[HSE06@PBE] GeSiC2 (R3m), on the lattice of SnSiC2: calculated bandgap = 2.30 eV
[DFT-HSE06] Na4CuPdF8 (P-1), under biaxial strain of -1.6% in the (100) plane: calculated bandgap = 3.58 eV
[HSE03] ordered Ba0.5Ca0.5TiO3 (I-42m), under biaxial strain of +1.2% in the (100) plane: calculated bandgap = 3.24 eV
[WC] Ti4AlN3 (P63/mmc), +2% biaxial strain in the (0001) plane: calculated bandgap = 0.00 eV; vs observed: unstrained Ti4AlN3 (P63/mmc): band gap 0 eV (a metal, no gap)
[HSE06@PBE] CdZnTe2 (P3m1): calculated bandgap = 1.57 eV
[DFT-PBEsol] ordered Na0.5Li0.5TaO3 (R32): calculated bandgap = 3.01 eV
[HSEsol] Li2BiSbO6 (P4/m): calculated bandgap = 1.28 eV
[HSE06@PBE] ordered Ga0.875Al0.125Sb (P-4m2): calculated bandgap = 0.84 eV